Simulation summary

r2SCAN run on corundum-type Mg₄O₉Ta₂ (No. 165), (101̄0) slab finished: surface energy = 1.36 J/m2
LDA run on Al₁₆Hf₁₆HgNi₃₁ (No. 119) finished: volume = 13.4 Å³/atom
r2SCAN run on Ba₂F₃I (No. 129) finished: bulk modulus = 25 GPa
r2SCAN+rVV10 run on BeF₂ (No. 12), (010) slab finished: surface energy = 0.31 J/m2
r2SCAN+rVV10 run on CsNi₂₇Sn₉Te₁₈ (No. 187) finished: density = 6.38 g/cm³, energy above competing phases = 124 meV/atom, cohesive energy = 3.97 eV/atom, states at Fermi level = 0.58 per eV per atom
HSE06 run on NaPrTe₂ (No. 166) (remark: 4f levels left out) finished: calculated least direct gap = 2.71 eV, calculated band gap with spin-orbit coupling = 1.43 eV
r2SCAN run on GaInN₂ (No. 122), Hᵢ (remark: may include the filling of a band) finished: binding energy of one added H atom = -1.42 eV
HSE06 run on Al₁₆MoO₄₀Ti₇ (No. 25) finished: volume = 10.2 Å³/atom